When *CNC(CH3)NC + *O → *CNC(CH2)NC + *OH on Ru(0001) is calculated with RPBE//rev-vdW-DF2, the transition-state energy relative to the separately adsorbed reactants is 1.85 eV.

When the reaction N2H4* + O* → NH2NH* + OH* on Mo(110) precovered with 10.7 O per nm² (surface cell area 1.12 nm²) is calculated with optB88-vdW//rev-vdW-DF2 (remark: the same calculation in rev-vdW-DF2 missed its lab check on clean surfaces' barriers; the layer has a lower arrangement that the search missed; the layer rearranges into a higher form than its reference, and a lower one may exist), the transition-state energy relative to the separately adsorbed reactants is 1.27 eV, the Ea,rev (from separately adsorbed products) is 1.52 eV and the change in transition-state energy from the clean surface, with both energies relative to the gas is 0.85 eV.